Q: What does rev-vdW-DF2 give for Ti ad-cluster of 2 atoms on Si(111) with full H termination, one H to each top Si atom (most stable isomer identified, with any surface reaction) (remark: the same calculation in r2SCAN+rVV10 missed its lab check; it reacts with the surface, and a lower structure may well be missing)?
A: The energy per atom to break the cluster up completely into isolated adatoms on the surface is 1.28 eV, the excess energy per atom relative to the bulk metal is 1.45 eV and the average binding energy per atom of the supported cluster, free-atom reference (positive = bound) is 3.93 eV.